DFT results

interstitially dissolved Si in the subsurface region of RuAl(110) terminated by Al and Ru, 1.3 × 10¹⁴ Si atoms/cm², most stable position in the 2.15–4.3 Å depth range | BEEF-vdW on rescaled rev-vdW-DF2 geometries (remark: the same calculation in rev-vdW-DF2 missed its lab check on pure metals; metastable, as a structure with a displaced host atom lies over 1 eV lower) | absorption energy (Si taken from solid Si, negative if exothermic): 3.67 eV | energy relative to Si on the surface: 4.65 eV
amorphous indium gallium zinc oxide with an atomic ratio of In:Ga:Zn = 1:3:6, O atom (bonded to 2 In and 1 Zn at 1.91 to 2.08 Å), pristine, quenched model 8 | r²SCAN with semicore states (remark: such values missed their lab check; a learned potential made the glass) | quadrupole coupling C_Q of ¹⁷O: 4.60 MHz